Calculated properties

- Cu2AuInTiSe4 (P-42m): vdW-DF-cx electron effective mass m* 0.78 m_0
- 21R-silicon carbide (R3m, rhombohedral), applied [1-100]–[0001] shear of +4.5%: GFN1-xTB (tight binding) (remark: doubtful) electron effective mass m* 0.62 m_0; vs observed: unstrained SiC (phase not stated): electron mass 0.6 m_e
- Mg2SrO3 (Immm, orthorhombic), at the lattice parameters of BaMg2O3: AM05 electron effective mass m* 0.34 m_0
- HgNa4P2 (R-3m, rhombohedral), uniaxially strained by -0.75% along [0001]: PBEsol+D3(BJ) (remark: doubtful) electron effective mass m* 0.22 m_0
- Ga2SrBaF10 (Imm2, orthorhombic): DFT-PBEsol electron effective mass m* 0.58 m_0
- zincblende cadmium(II) sulfide, [110] axis strained by +3%, remaining dimensions unchanged: DFT-r2SCAN electron effective mass m* 0.15 m_0; vs observed: unstrained CdS (P63mc): electron mass 0.2 m_e (300 K)
- Mg5OSe4 (Immm, orthorhombic): HSE12 electron effective mass m* 0.21 m_0
- In3ScS6 (R-3, rhombohedral), +1% biaxial strain in (10-10), no Poisson relaxation: DFT-PBEsol electron effective mass m* 0.14 m_0
- C24H28N2O4 (C2/c, monoclinic), P = 3 GPa: optB88-vdW electron effective mass m* 1.37 m_0
- calcium metavanadate (C2/m, monoclinic), [010] axis strained by -1.5%, remaining dimensions unchanged: DFT-PBEsol (remark: doubtful) electron effective mass m* 4.43 m_0
- NaBeAs (P4/nmm): DFT-PBEsol (remark: doubtful: two programs disagree under PBEsol) electron effective mass m* 0.34 m_0
- BiSbSe2Te (R-3m, rhombohedral): rev-vdW-DF2 electron effective mass m* 0.11 m_0
- cubic SrTiO3 (Pm-3m), +4.5% shear strain between [001] and [110]: LAK electron effective mass m* 0.64 m_0; vs observed: SrTiO3 (Pm-3m): electron mass 1.3 m_e (density-of-states, degenerate n-type, Schottky barrier tunnelling)
- Cd2KBO3F2 (R32, rhombohedral): DFT-PBEsol electron effective mass m* 0.55 m_0
- AlAg2NaF6 (Fm-3m, cubic), P = 6 GPa: PBEsol+D3(BJ) electron effective mass m* 0.45 m_0
- K3Ag2AuAs2 (C2/m), +2.4% biaxial strain in the (001) plane, other dimensions held: DFT-r2SCAN electron effective mass m* 0.32 m_0